Calculated properties

K2NaFeO3 (space group Cmme), (201) surface by r2SCAN meta-GGA -> surface energy per unit area 0.71 J m-2